Within HSE06+BSE, C2ZnN2 (space group No. 122) (under an applied pressure of 8 GPa) (remark: doubtful: the result may have an error that comes from the set-up or the analysis) is found to have a lowest dipole-allowed exciton energy of 5.267 eV.
In the lab, unstrained TeO2 (phase not stated) shows a refractive index of 2.26 (single crystal, at 630 nm, anomalous Bragg diffraction geometry). TeO2 (space group C2/c) (+3% shear strain between [100] and [010]) was studied in HSE06+BSE, where its lowest dipole-allowed exciton energy equals 4.157 eV and its 589 nm refractive index with excitonic contributions included equals 2.235.
Experiment gives unstrained Gd2O3 (cubic, Ia-3) a refractive index of 1.96 (single crystal, at 589 nm, 298 K). hexagonal Gd2O3 (space group No. 164) ((10-10) plane strained biaxially by +1.5%) was studied in HSE06+BSE (remark: doubtful: the k-points may have missed a band edge, or a crossing of bands), where its lowest dipole-allowed exciton energy equals 5.274 eV and its 589 nm refractive index with excitonic contributions included equals 2.091.
Kr (space group Fm-3m) was studied in HSE06+BSE, where its lowest dipole-allowed exciton energy equals 6.593 eV.